At the r²SCAN level, As on N's site next to a vacancy of Ga in wurtzite GaN (space group P63mc) (charge -3) (remark: such values missed their lab check) shows an initial-state contribution to the N 1s XPS binding-energy shift from the pristine crystal, averaged over 2 atoms 2.5 Å from the defect centre of -2.52 eV and an initial-state N 1s core-level binding energy shift relative to the pristine crystal for an atom 2.6 Å from the defect center of -2.51 eV.
According to r²SCAN, the Ga–Hf complex (Ga_Al–Hf_Al) in AlN (net charge -1 e) (remark: such values missed their lab check) has an initial-state N 1s core-level binding energy shift relative to the pristine crystal for an atom 5.7 Å from the defect center of -0.61 eV.